Calculated properties

[r²SCAN+rVV10] layered hexagonal (held flat) AlN with Cr on 33.3% of the cation sites, stress-free, one quasi-random Al32Cr16N48 cell (remark: not checked against measurements; an electronic state is unsure): a lattice parameter = 3.350 angstrom, cell parameter c = 4.124 angstrom
[r²SCAN+rVV10] wurtzite AlN with Be on 12.5% of the cation sites and Si on 12.5% of the cation sites, stress-free, one quasi-random Al36Be6Si6N48 cell (remark: not checked against measurements): a lattice parameter = 3.053 angstrom, cell parameter c = 4.900 angstrom
[r²SCAN] In-substituted AlN in the layered hexagonal phase, kept flat, with In at 16.7% cation-site occupancy, relaxed lattice parameters and positions (zero stress), one Al40In8N48 SQS, no configurational averaging (remark: not checked against measurements): a lattice parameter = 3.359 angstrom, cell parameter c = 4.338 angstrom
[r²SCAN+rVV10] w-AlN:Lu with Lu at 16.7% of cation sites, (0001) film, equibiaxial strain -3%, one SQS realization, cell contents Al40Lu8N48 (remark: not checked against measurements): a lattice parameter = 3.111 angstrom, cell parameter c = 5.168 angstrom
[r²SCAN] wurtzite Al0.67Sc0.33N with substitutional Mg on 12.5% of cations, charge-compensated by N vacancies on 4.17% of the N sublattice, relaxed lattice parameters and positions (zero stress), one Al26Sc16Mg6N46 SQS, no configurational averaging (remark: not checked against measurements): a lattice parameter = 3.334 angstrom, cell parameter c = 4.918 angstrom
[DFT-LDA] polar orthorhombic (Pca21) ZrO2 with Se on 6.25% of the anion sites, Zr32O60Se4 supercell, zero stress (remark: not checked against measurements): a lattice parameter = 5.292 angstrom, unit-cell parameter b = 5.088 angstrom, cell parameter c = 5.113 angstrom
[r²SCAN+rVV10] wurtzite Al0.83Sc0.17N with La on 12.5% of the cation sites, stress-free, one quasi-random Al34Sc8La6N48 cell (remark: not checked against measurements): a lattice parameter = 3.295 angstrom, cell parameter c = 5.132 angstrom
[GGA-PBEsol] In-substituted AlN (layered hexagonal, no buckling allowed, 16.7 cation% In in total, packed plane by plane into adjoining basal planes), Al40In8N48 supercell, zero stress (remark: not checked against measurements): a lattice parameter = 3.382 angstrom, cell parameter c = 4.331 angstrom
[HSE] polar orthorhombic (Pca21) Hf0.5Zr0.5O2 with La on 12.5% of the cation sites, Ce on 6.25% of the cation sites and compensating vacancies on 3.12% of the O sites, stress-free, one quasi-random Hf13Zr13La4Ce2O62 cell (remark: not checked against measurements; the polar phase is strongly distorted): a lattice parameter = 5.286 angstrom, unit-cell parameter b = 5.171 angstrom, cell parameter c = 5.176 angstrom
[r²SCAN+rVV10] BaZrO3 in its perovskite form, (111) film, +2% epitaxial strain, R-3c structure, pseudocubic cell with a ≤ b ≤ c (remark: not checked against measurements): unit cell parameter a = 4.231 angstrom, b lattice parameter = 4.231 angstrom, unit-cell edge length c = 4.231 angstrom, volume per f.u. = 75.69 Å3, mean metal–anion–metal bridging angle between octahedra = 176.8 °, largest absolute difference between a cell angle and 90° = 1.3 °
[RPBE] intermetallic MgCuSn in F-43m, No. 216: unit-cell parameter a = 6.316 angstrom; vs experiment: a = 6.262 Å (MgAgAs type)
[GGA-PBEsol] Zn and Zr co-doped wurtzite GaN (16.7% and 16.7% of cation sites, respectively), (0001) film, equibiaxial strain +2%, one SQS realization, cell contents Ga32Zn8Zr8N48 (remark: not checked against measurements): a lattice parameter = 3.333 angstrom, cell parameter c = 5.124 angstrom